First-principles data

Crystal  Space group  measured  Method  Bulk modulus [GPa]
La4SbTe3  Cmmm  -  r2SCAN+rVV10  60
tetragonal Sr2TeF2  I4/mmm, tetragonal  -  DFT-r2SCAN  51
YNiSiN  P4/nmm  -  DFT-r2SCAN  163
trigonal InGaSiF6  P3m1, trigonal  -  DFT-r2SCAN  18
orthorhombic Dy6Ni2Sn  Immm, orthorhombic  -  DFT-r2SCAN  60
monoclinic C10H8CdCl2I2N2  P21/c, monoclinic  -  r2SCAN+rVV10  10
orthorhombic SrIr2Ga3  Cmcm, orthorhombic  -  DFT-r2SCAN  112
tetragonal Y4Fe3Ga16  P4/mmm, tetragonal  -  DFT-r2SCAN  85
monoclinic Ag3ZnGaAl  P21/m, monoclinic  -  DFT-r2SCAN  96
tetragonal YTi2Ir2  I4/mmm, tetragonal  -  DFT-r2SCAN  156
CuTi2Se4  C2/m  -  DFT-r2SCAN  66
orthorhombic CoF2  Pbcn, orthorhombic  CoF2 (P42/mnm): bulk modulus 102 GPa  r2SCAN+U  107
orthorhombic CsGd2Ag3Te5  Cmcm, orthorhombic  -  r2SCAN+rVV10  38
MnPt9Al2  P4/mmm  -  DFT-r2SCAN  240
cubic Sr2InSn  Fm-3m, cubic  -  DFT-r2SCAN  32
tetragonal TiPd4Au4  I4/mmm, tetragonal  -  DFT-r2SCAN  170
tetragonal Co3ZnAl2  P4/mmm, tetragonal  -  DFT-r2SCAN  149
tetragonal ZnMnWO6  P42nm, tetragonal  -  r2SCAN+U  212
V4GaAl3  C2/m  -  DFT-r2SCAN  113
rhombohedral La3Pd8Au  R3m, rhombohedral  -  DFT-r2SCAN  109
tetragonal NiRhAs  P4/nmm, tetragonal  -  DFT-r2SCAN  208
congolite (Fe3B7O13Cl)  -  -  r2SCAN+U  146
monoclinic AgGaGe2O6  C2/c, monoclinic  -  DFT-r2SCAN  59
monoclinic Y6SiP2Te3  C2/m, monoclinic  -  r2SCAN+rVV10  75